At the PET-OMat-S (machine-learned potential) level, Ru5Ni2Si4 (space group P3m1) shows a bulk modulus of 221 GPa. According to AM05+U, RbKZnTe (space group F-43m) has a bulk modulus of 13 GPa. At the HSE06 level, RhSn2 (space group Fm-3m) shows a bulk modulus of 117 GPa. According to SevenNet-0 (machine-learned potential), NbNi7 (space group Fm-3m) has a bulk modulus of 215 GPa. According to PET-OMAD-S+D3(BJ) (machine-learned potential), In4GeSb2Te (space group I-42m) has a bulk modulus of 46 GPa. At the PET-OMat-S (machine-learned potential) level, GeNiSi (space group Pnma) shows a bulk modulus of 119 GPa. According to PET-MAD-S 1.6 (machine-learned potential), Cd2Al3GaS8 (space group C2) has a bulk modulus of 44 GPa. According to LDA, BaSrCu2S2F2 (space group P4mm) has a bulk modulus of 89 GPa. According to PBEsol, Ti2CdCl4 (space group C2/m) has a bulk modulus of 19 GPa. At the LDA level, Ta2Co3NiSi4 (space group P-4m2) (remark: doubtful) shows a bulk modulus of 240 GPa. According to r²SCAN, Mn3Ga2Si (space group Cmmm) (cell parameters taken from Mn3Al2Si) has a bulk modulus of 134 GPa. According to PET-OMAD-S (machine-learned potential), Hg3ZnSe2Te2 (space group Pmm2) has a bulk modulus of 47 GPa. According to EAM (force field), Ta7W (space group R-3m) has a bulk modulus of 206 GPa. According to r²SCAN, SrNi2Ga5 (space group Immm) has a bulk modulus of 80 GPa. At the PBEsol level, ordered Sn0.1Ge0.3Si0.6 (space group Imm2) shows a bulk modulus of 79 GPa. At the PBEsol level, CaSe2 (space group C2/c) shows a bulk modulus of 46 GPa. According to r2SCAN+D3(BJ), ZrPtSSe3 (space group Pm) has a bulk modulus of 39 GPa. At the PBEsol level, La2Te2HF (space group P-6m2) shows a bulk modulus of 71 GPa. According to PET-OMat-S (machine-learned potential), Co4InNi (space group P-6m2) has a bulk modulus of 145 GPa. According to PET-OMAD-S (machine-learned potential), Ag2MgS2 (space group P21/c) has a bulk modulus of 65 GPa. At the PBEsol level, Cd2SiO4 (space group I4/mmm) (cell parameters taken from Ca2SiO4) shows a bulk modulus of 189 GPa. Experimentally, Cd2SiO4 (thenardite structure, Fddd) has a bulk modulus of 119.5 GPa (high-pressure structure refinement). At the PET-OMat-S (machine-learned potential) level, Sn4Co2PdNi (space group Amm2) shows a bulk modulus of 96 GPa. At the rVV10 level, SrPbSCl2 (space group P2/m) shows a bulk modulus of 26 GPa. At the PET-OMat-S (machine-learned potential) level, MnFe3Co3Pt (space group P4mm) (remark: not the ground state) shows a bulk modulus of 136 GPa. At the MACE-MPA-0+D3(BJ) (machine-learned potential) level, Ag3NbSeTe3 (space group R3m) shows a bulk modulus of 26 GPa. According to SevenNet-l3i5 (machine-learned potential), Al5GaP5As (space group Pmm2) has a bulk modulus of 82 GPa. At the PET-OMat-S (machine-learned potential) level, CsTlCu2Br4 (space group I222) shows a bulk modulus of 7 GPa. According to PET-OMat-S (machine-learned potential), Fe7Al2 (space group P-3m1) has a bulk modulus of 148 GPa. At the r²SCAN level, CsRbOsO4 (space group I-4) shows a bulk modulus of 16 GPa. At the MACE-MPA-0 (machine-learned potential) level, Ca3Fe2O5I2 (space group I4/mmm) shows a bulk modulus of 49 GPa. According to r²SCAN, Mg3BeN2O (space group P4/mmm) has a bulk modulus of 137 GPa. According to PET-OMat-S (machine-learned potential), TaPt6Sn (space group P4/mmm) has a bulk modulus of 207 GPa.